DFT results

HSE06 hybrid DFT gives Be4 Hg2 S3 Se3 [P3m1] a theoretical bandgap of 2.02 eV.

r2SCANh predicts that Br1 Cl1 H2 O2 Pb1 Sr1 [Cm] (+3% axial strain in the [100] direction) has a theoretical bandgap of 4.35 eV.

HSE06 hybrid DFT predicts that ZnGa2O4 [Cmcm] has a theoretical bandgap of 3.72 eV.

HSE06 hybrid DFT gives Na6 O1 S2 [P-3m1] a theoretical bandgap of 2.98 eV.